Computed values

crystal & system & theory & remark & specific resistance added to the clean boundary's [fΩ m²] & specific resistance [fΩ m²] & mean electron reflection probability [%] & Landauer conductance per area [×10¹⁵ S/m²] \\
\hline
B-doped Σ17(530)[001] symmetric tilt grain boundary in bcc W & interstitial site, solute coverage 3.42 atoms/nm² & LAK + Landauer transport & the same calculation in r2SCAN missed its lab check on pure metals' clean boundaries; the solute changed the boundary's structure; the functionals differ widely on the added resistance; may not be converged & -0.19 & 1.58 & 53.7 & 0.3397 \\
Mo solute at the Σ9 (221)[1$\bar{1}$0] STGB in fcc Ir & substitutional at Ir site, 1.13 solute atoms/nm² & PBEsol with spin–orbit coupling + Landauer transport & the same calculation in r2SCAN missed its lab check on pure metals' clean boundaries; may not be converged & 0.048 & 0.720 & 57.4 & 0.7976 \\
intergranular Sc in bcc Mo (Σ19 (116)[1$\bar{1}$0] symmetric tilt boundary) & interstitial site, solute coverage 1.63 atoms/nm² & LAK + Landauer transport & the same calculation in r2SCAN missed its lab check on pure metals' clean boundaries; may not be converged & 0.058 & 0.955 & 53.2 & 0.5571 \\